Computed values

Ba<sub>2</sub>InTiS<sub>5</sub> (barium indium titanium sulfide) in Cmc2<sub>1</sub>, No. 36 was studied in r²SCAN+rVV10, where its stiffness matrix element C<sub>11</sub> equals 102 GPa, its stiffness matrix element C<sub>12</sub> equals 28.6 GPa, its stiffness matrix element C<sub>13</sub> equals 37.4 GPa, its stiffness matrix element C<sub>22</sub> equals 69.8 GPa, its stiffness matrix element C<sub>23</sub> equals 32.1 GPa and its stiffness matrix element C<sub>33</sub> equals 80.5 GPa.